With r2SCAN+D3(BJ), we obtain for the (11-20) surface of CdZnSSe (space group R3m) (10.0 Å film) (remark: doubtful: it includes the strain energy of another functional's geometry) an E_surf of 0.42 J/m².